DFT results

Crystal; Symmetry; Theory; Result
Sr₈P₅Te; I-4; r²SCAN+rVV10; "electrons per atom (filled shells, P 3p) 4.9; band centre from the Fermi level (filled shells, P 3p) -0.79 eV; electrons per atom (filled shells, Te 5s) 1.8; band centre from the Fermi level (filled shells, Te 5s) -10.60 eV; electrons per atom (filled shells, Te 5p) 5.3; band centre from the Fermi level (filled shells, Te 5p) -2.31 eV"
PtSiBi; C2/m; r2SCAN meta-GGA; "electrons per atom (filled shells, Pt 5d) 9.0; band centre from the Fermi level (filled shells, Pt 5d) -4.22 eV; electrons per atom (filled shells, Si 3p) 2.6; band centre from the Fermi level (filled shells, Si 3p) -4.20 eV; electrons per atom (filled shells, Bi 6s) 1.9; band centre from the Fermi level (filled shells, Bi 6s) -10.96 eV"
KInCl₂F₂; P4/mmm; r2SCAN meta-GGA; "electrons per atom (filled shells, Cl 3p) 5.6; band centre from the valence band top (filled shells, Cl 3p) -0.75 eV; electrons per atom (filled shells, F 2p) 5.6; band centre from the valence band top (filled shells, F 2p) -2.61 eV"
LaMg4In2; P42/mnm; r2SCAN meta-GGA; "electrons per atom (filled shells, La 5d) 2.3; band centre from the Fermi level (filled shells, La 5d) -1.57 eV; electrons per atom (filled shells, La 4f) 0.1; band centre from the Fermi level (filled shells, La 4f) -1.12 eV; electrons per atom (filled shells, In 5s) 1.5; band centre from the Fermi level (filled shells, In 5s) -5.78 eV"
Li₃AlMo₂O₆(AsO₄)₂; P-1; r2SCAN meta-GGA; "electrons per atom (filled shells, Al 3p) 0.7; band centre from the valence band top (filled shells, Al 3p) -4.24 eV; electrons per atom (filled shells, Mo 4d) 3.4; band centre from the valence band top (filled shells, Mo 4d) -4.07 eV; electrons per atom (filled shells, As 4s) 0.5; band centre from the valence band top (filled shells, As 4s) -8.33 eV"
CaCu₂ZnGa; Imm2; r2SCAN meta-GGA; "electrons per atom (filled shells, Ga 4p) 3.2; band centre from the Fermi level (filled shells, Ga 4p) -2.54 eV"
Ca11AlAs9; Iba2; r2SCAN meta-GGA; "electrons per atom (filled shells, Al 3p) 2.0; electrons per atom (filled shells, As 4s) 1.7; band centre from the valence band top (filled shells, As 4s) -9.82 eV; electrons per atom (filled shells, As 4p) 4.7; band centre from the valence band top (filled shells, As 4p) -1.71 eV"
InSbTe₃; Pnma; r²SCAN+rVV10; "electrons per atom (filled shells, Te 5s) 1.8; band centre from the valence band top (filled shells, Te 5s) -10.72 eV; electrons per atom (filled shells, Te 5p) 4.3; band centre from the valence band top (filled shells, Te 5p) -2.19 eV"
K₂AuP; Cmcm; r²SCAN+rVV10; "electrons per atom (filled shells, K 3p) 6.0; band centre from the valence band top (filled shells, K 3p) -14.80 eV; electrons per atom (filled shells, Au 5d) 9.7; band centre from the valence band top (filled shells, Au 5d) -4.06 eV; electrons per atom (filled shells, P 3p) 4.5; band centre from the valence band top (filled shells, P 3p) -1.78 eV"
Ca₂Pt₄InSb₃; P-4m2; r2SCAN meta-GGA; "electrons per atom (filled shells, Pt 5d) 9.2; band centre from the Fermi level (filled shells, Pt 5d) -3.62 eV; electrons per atom (filled shells, In 5s) 1.3; band centre from the Fermi level (filled shells, In 5s) -6.11 eV; electrons per atom (filled shells, In 5p) 2.3; band centre from the Fermi level (filled shells, In 5p) -3.63 eV"
Ti₃Co₄Ge₂Si₂; Immm; r2SCAN meta-GGA; "electrons per atom (filled shells, Ti 3d) 2.9; band centre from the Fermi level (filled shells, Ti 3d) -2.12 eV; electrons per atom (filled shells, Co 3d) 8.0; band centre from the Fermi level (filled shells, Co 3d) -2.13 eV; electrons per atom (filled shells, Ge 4s) 1.4; band centre from the Fermi level (filled shells, Ge 4s) -9.42 eV"
La₆NiAu₂N; P2₁/c; r2SCAN meta-GGA; "electrons per atom (filled shells, Au 5d) 9.5; band centre from the Fermi level (filled shells, Au 5d) -4.98 eV; electrons per atom (filled shells, N 2p) 3.9; band centre from the Fermi level (filled shells, N 2p) -3.13 eV"
AuScSnSeS₂; Cmcm; r2SCAN meta-GGA; "electrons per atom (filled shells, Se 4p) 4.6; band centre from the valence band top (filled shells, Se 4p) -3.42 eV; electrons per atom (filled shells, S 3p) 4.8; band centre from the valence band top (filled shells, S 3p) -3.23 eV"
MnRhAsO₆; P-31c; r²SCAN+U; "electrons per atom (filled shells, Mn 3d) 4.9; band centre from the Fermi level (filled shells, Mn 3d) -3.48 eV; electrons per atom (filled shells, Rh 4d) 6.9; band centre from the Fermi level (filled shells, Rh 4d) -3.60 eV; electrons per atom (filled shells, As 4s) 0.7; band centre from the Fermi level (filled shells, As 4s) -10.11 eV"
Sr₈InBi₅; I-4; r²SCAN+rVV10; "electrons per atom (filled shells, In 5s) 1.7; band centre from the Fermi level (filled shells, In 5s) -5.21 eV; electrons per atom (filled shells, In 5p) 2.5; band centre from the Fermi level (filled shells, In 5p) -1.10 eV; electrons per atom (filled shells, Bi 6s) 1.8; band centre from the Fermi level (filled shells, Bi 6s) -9.91 eV"
C₈H₁₄Br₂N₂O₂; P2₁/c; r²SCAN+rVV10; "electrons per atom (filled shells, C 2p) 2.7; band centre from the valence band top (filled shells, C 2p) -4.60 eV; electrons per atom (filled shells, H 1s) 0.7; band centre from the valence band top (filled shells, H 1s) -5.05 eV; electrons per atom (filled shells, O 2p) 4.7; band centre from the valence band top (filled shells, O 2p) -2.49 eV"
Pt₃Cu₄Au₂; C2/m; r2SCAN meta-GGA; "electrons per atom (filled shells, Pt 5d) 9.2; band centre from the Fermi level (filled shells, Pt 5d) -2.92 eV; electrons per atom (filled shells, Cu 3d) 9.8; band centre from the Fermi level (filled shells, Cu 3d) -2.38 eV; electrons per atom (filled shells, Au 5d) 9.7; band centre from the Fermi level (filled shells, Au 5d) -4.73 eV"
MgMnO₂; P2₁/m; r²SCAN+U; "electrons per atom (filled shells, Mn 3d) 5.2; band centre from the valence band top (filled shells, Mn 3d) -2.55 eV; electrons per atom (filled shells, O 2p) 5.4; band centre from the valence band top (filled shells, O 2p) -3.64 eV"
VCrAlC; R3m; r2SCAN meta-GGA; "electrons per atom (filled shells, C 2p) 3.2; band centre from the Fermi level (filled shells, C 2p) -4.82 eV"
C₂H₃AgN₃O₄Re; P-1; r²SCAN+rVV10; "electrons per atom (filled shells, Ag 4d) 9.8; band centre from the valence band top (filled shells, Ag 4d) -1.98 eV; electrons per atom (filled shells, Re 5d) 3.9; band centre from the valence band top (filled shells, Re 5d) -5.71 eV; electrons per atom (filled shells, C 2p) 2.5; band centre from the valence band top (filled shells, C 2p) -6.62 eV"
Ba₂RhAuN; P4/mmm; r²SCAN+rVV10; "electrons per atom (filled shells, Ba 5p) 6.0; band centre from the Fermi level (filled shells, Ba 5p) -13.70 eV; electrons per atom (filled shells, Rh 4d) 8.1; band centre from the Fermi level (filled shells, Rh 4d) -2.61 eV; electrons per atom (filled shells, Au 5d) 9.8; band centre from the Fermi level (filled shells, Au 5d) -4.54 eV"
GaBi; C2/m; r²SCAN+rVV10; "electrons per atom (filled shells, Ga 4s) 1.3; band centre from the Fermi level (filled shells, Ga 4s) -5.49 eV; electrons per atom (filled shells, Ga 4p) 1.8; electrons per atom (filled shells, Bi 6s) 1.8; band centre from the Fermi level (filled shells, Bi 6s) -10.78 eV; electrons per atom (filled shells, Bi 6p) 3.0"
ScPdAl; P-62m; r2SCAN meta-GGA; "electrons per atom (filled shells, Sc 3d) 1.8; band centre from the Fermi level (filled shells, Sc 3d) -2.07 eV; electrons per atom (filled shells, Pd 4d) 9.3; band centre from the Fermi level (filled shells, Pd 4d) -3.81 eV; electrons per atom (filled shells, Al 3p) 2.4; band centre from the Fermi level (filled shells, Al 3p) -2.59 eV"
La4IrSn2; C2/m; r2SCAN meta-GGA; "electrons per atom (filled shells, Sn 5s) 1.4; band centre from the Fermi level (filled shells, Sn 5s) -7.12 eV; electrons per atom (filled shells, Sn 5p) 2.9; band centre from the Fermi level (filled shells, Sn 5p) -1.77 eV"